DFT results

| formula | symmetry | case | theory | remark | ΔE_sub [eV] |
|---|---|---|---|---|---|
| B2 RhIn | - | Pb_In, sublattice concentration 1/16 | DFT-PBEsol | - | 1.43 |
| D019 MoIr₃ | - | Ni_Ir, sublattice concentration 1/18 | SevenNet-0 (machine-learned potential) | - | 0.51 |
| orthorhombic La₂ScRh₄Ge₃ | C222 | Ga_Ge (8-fold site), sublattice concentration 1/9 | r²SCAN+D3(BJ) | doubtful: it includes the strain energy of another functional's geometry | 0.32 |
| orthorhombic Zr₄PtGa₃ | Pmm2 | Pd_Pt, sublattice concentration 1/4 | DFT-PBEsol | - | 0.89 |
| tetragonal RuFeIr₆ | P4/mmm | Co_Fe, sublattice concentration 1/4 | MACE-MPA-0 (machine-learned potential) | - | 0.31 |
| tetragonal MgCdSi₂P₄ | I4̄ | B_Si (site 1 of 2), sublattice concentration 1/8 | PBEsol+D3(BJ) | doubtful: it includes the strain energy of another functional's geometry | 1.34 |
| orthorhombic CsCuS | Cmcm | P_S, sublattice concentration 1/12 | DFT-PBEsol | - | 2.25 |
| monoclinic FeCo₂NiB₄ | Pm | Ga_B (site 3 of 4), sublattice concentration 1/16 | DFT-r2SCAN | - | 2.83 |
| PaP2 | P4/nmm | Y substituting for Pa, 1 in 8 | DFT-PBEsol | - | 0.09 |
| monoclinic Pt₂NiCu₃ | C2/m | Pd_Pt, sublattice concentration 1/12 | DFT-r2SCAN | - | 0.26 |
| Y2Cu4AlGe3 | C222 | Sb substituting for Ge (5-fold site), 1 in 9 | PET-MAD-S 1.6 (machine-learned potential) | - | 0.18 |
| Co2NiGa3 | P4/mmm | Ir substituting for Co, 1 in 8 | PET-OMat-S (machine-learned potential) | - | -0.11 |
| trigonal TaNb₂WCo₈ | P3m1 | Hf_Nb (next to 12 Co, 1 Nb and 3 W), sublattice concentration 1/6 | MACE-MPA-0 (machine-learned potential) | - | -0.52 |
| CaAgAsO4 | I-4 | Sr substituting for Ca, 1 in 4 | DFT-HSE06 | doubtful: it includes the strain energy of another functional's geometry | 0.16 |
| triclinic Cd₆ZnSTe₆ | P1 | Ga_Cd (site 3 of 6), sublattice concentration 1/12 | DFT-PBEsol | - | 0.88 |
| Y6RhZn | C2/m | Ag substituting for Zn, 1 in 4 | PET-MAD-S 1.6 (machine-learned potential) | - | 0.15 |
| GaAl2N2P | P1 | Sn substituting for Al (site 3 of 4), 1 in 8 | PET-MAD-S 1.6 (machine-learned potential) | - | 2.85 |
| orthorhombic Ga₆N₃P₂As | C222 | Si_P, sublattice concentration 1/4 | DFT-PBEsol | doubtful | 2.05 |
| monoclinic AlVO₄ | P2/c | Mg_Al, sublattice concentration 1/4 | r²SCAN+D3(BJ)-ATM | - | 2.87 |
| trigonal Zr₃NiCu₂Al₃ | P31m | Ag_Cu, sublattice concentration 1/6 | DFT-PBEsol | - | 0.61 |
| tetragonal Sr₂CoPdN | P4/mmm | Ba_Sr, sublattice concentration 1/12 | DFT (LDA) | doubtful: it includes the strain energy of another functional's geometry | 0.33 |
| Nb2Fe3Co | P63/mmc | Cu substituting for Fe, 1 in 18 | SevenNet-0 (machine-learned potential) | - | 0.86 |
| monoclinic GaAl₃B₂P₆ | C2 | Se_P (next to 2 Al and 2 B), sublattice concentration 1/18 | r²SCAN+rVV10 | doubtful | 0.64 |
| triclinic MgCd₃Hg₃S₇ | P1 | Al_Cd (site 1 of 3), sublattice concentration 1/6 | DFT-HSE06 | - | -0.23 |